First-principles data

When an O atom (bonded to 1 In, 1 Ga and 2 Zn; 3.50 Å from the defect) at interstitial H (charge +1; as a hydroxyl; nearest metals Zn at 2.4 Å, Zn at 2.5 Å, In at 2.6 Å, In at 2.8 Å and Ga at 3.3 Å) in InGaZnO4 quenched into the amorphous state at 3 K ps⁻¹ is calculated with r2SCAN (remark: not checked against measurements; a learned potential made the glass; without the cell's charged background, about 0.2 eV higher per unit of positive charge; with the core hole its sign may differ), the initial-state O 1s core-level shift (CLS) from the mean O binding energy in the defect-free film is 0.64 eV and the ΔEB(O 1s, initial state) with respect to the same site in the defect-free cell is 0.18 eV.